When a Zn atom (with a share of the trapped electrons; neighbours O at 1.93, 1.95 and 2.08 Å; nearest metal Zn at 2.44 Å; 1.69 Å from the defect) at an O vacancy with one H 3.7 Å away (charge -1; as H on metal; the missing O was bonded to 4 Zn; the metals nearest to the vacant site are Zn at 1.3 Å, Zn at 1.7 Å, Zn at 1.7 Å, Zn at 2.8 Å and In at 3.3 Å) in indium zinc oxide (amorphous, 1 In per 3 Zn) is calculated with DFT-r2SCAN (remark: such values missed their lab check; a learned potential made the glass; it may ionize in a larger cell; metals trap two of the electrons, and in HSE06 such forms are almost never as stable as charge +1; includes a lasting rearrangement of the glass; the sign means little, as η is near 1), the C_Q (e²qQ/h) of ⁶⁷Zn is 24.5 MHz and the EFG tensor asymmetry is 0.97.
When a Zn atom (bonded to 4 O; 3.53 Å from the defect) at an O vacancy (charge 0; the missing O was bonded to 1 Ga and 2 Zn; nearest metals Ga at 1.5 Å, Zn at 1.5 Å, Zn at 1.8 Å, Ga at 3.1 Å and Zn at 3.2 Å) in gallium zinc oxide (amorphous, 1 Ga per 5 Zn) is calculated with DFT-r2SCAN (remark: such values missed their lab check; a learned potential made the glass), the C_Q (e²qQ/h) of ⁶⁷Zn is -16.5 MHz and the EFG tensor asymmetry is 0.56.
We ran DFT-r2SCAN on a Zn atom (bonded to 4 O; to 3 O without the defect; 3.81 Å from the defect) at an O vacancy holding one H (charge +1; as H on metal; the missing O was bonded to 1 Ga and 3 Zn; nearest metals Ga at 1.9 Å, Zn at 2.0 Å, Zn at 2.5 Å, Zn at 2.6 Å and Zn at 3.5 Å) in gallium zinc oxide (amorphous, 1 Ga per 2 Zn) (remark: such values missed their lab check; a learned potential made the glass) and found that its C_Q (e²qQ/h) of ⁶⁷Zn is -19.9 MHz and its EFG tensor asymmetry is 0.86.
When a Zn atom (bonded to 4 O at 1.95 to 1.96 Å) in indium zinc oxide (amorphous, 1 In per 2 Zn) (defect-free, quenched sample 3) is calculated with LAK on r²SCAN geometries (remark: such values missed their lab check; a learned potential made the glass), the C_Q (e²qQ/h) of ⁶⁷Zn is 25.3 MHz.
We ran HSE06 on r²SCAN geometries on a Zn atom (with a share of the trapped electrons; neighbours O at 1.93, 1.98 and 2.07 Å; nearest metal Zn at 2.43 Å; 1.5 Å from the defect) at an O vacancy (charge 0; the missing O was bonded to 1 In and 3 Zn; nearest metals Zn at 1.3 Å, Zn at 1.5 Å, Zn at 2.1 Å, In at 2.6 Å and In at 3.4 Å) in indium zinc oxide (amorphous, 1 In per 5 Zn) (remark: such values missed their lab check; a learned potential made the glass; includes a lasting rearrangement of the glass) and found that its C_Q (e²qQ/h) of ⁶⁷Zn is -14.4 MHz and its EFG tensor asymmetry is 0.82.
When a Zn atom (bonded to 4 O; 3.74 Å from the defect) at an O vacancy with one H 4.0 Å away (charge -1; as H on metal; the missing O was bonded to 2 Ga and 2 Zn; the metals nearest to the vacant site are Ga at 1.3 Å, Zn at 1.8 Å, Zn at 2.1 Å, Zn at 3.2 Å and Zn at 3.4 Å) in gallium zinc oxide (amorphous, 1 Ga per 1 Zn) is calculated with DFT-r2SCAN (remark: such values missed their lab check; a learned potential made the glass; metals trap two of the electrons), the C_Q (e²qQ/h) of ⁶⁷Zn is 16.0 MHz and the EFG tensor asymmetry is 0.69.